Calculated properties

## Mg$_{3}$Mn$_{2}$O$_{7}$ (Cmc2$_{1}$)
r2SCAN+U results
net magnetic moment μ: 0.50 Bohr magnetons per atom

## Tl2Cu2SnTe4 (Ibam)
DFT-HSE06 results
calculated electronic band gap: 0.00 eV

## SrCd$_{2}$P$_{2}$ (P-3m1)
Boltzmann equation in r2SCAN results
wave-like tunneling fraction of the lattice thermal conductivity at 300 K from the Boltzmann transport equation with r2SCAN: 1.64 %
ratio of κ$_{L}$ in the most conductive direction to that in the least conductive at 300 K (Boltzmann transport, r²SCAN): 1.29
minimum principal component of κ$_{ph}$(300 K) from the BTE at the r²SCAN level: 3.46 W/mK
mean fractional phonon linewidth at T = 300 K from r²SCAN Boltzmann transport calculations: 1.76 %
direction-averaged lattice contribution to the thermal conductivity at 300 K from Boltzmann transport theory at the r2SCAN level: 4.13 W/mK
r2SCAN orientationally averaged lattice thermal conductivity κ$_{lat}$ for 20 nm grains at 300 K: 1.57 W/mK

## Sc$_{2}$GeP(131) surface (Cmcm)
DFT-r2SCAN results
surface energy σ: 1.15 J/m^2

## ordered Cd$_{0.25}$Zn$_{0.75}$Te(100) surface (P-43m)
DFT-r2SCAN results
surface energy σ: 0.39 J/m^2

## TiAl$_{3}$C$_{3}$ (P6$_{3}$/mmc), wavelength: 633, thickness: 10
r2SCAN, from the optical spectrum results
free-carrier plasma energy: 3.74 eV

## ScZrAs$_{2}$ (R-3m)
DFT-r2SCAN results
net magnetic moment μ: 0.00 Bohr magnetons per atom

## Ni7PtSi8 (P-1)
DFT-r2SCAN results
intermediate-to-maximum principal plasma frequency ratio: 0.94
planar-surface α$_{s}$: 47 %
T$_{vis}$ (daylight, 10 nm thick film): 23 %
−ε′/ε″ (633 nm): 0.00
R at 633 nm: 48 %
difference in %R between polarizations (λ = 633 nm): 6 points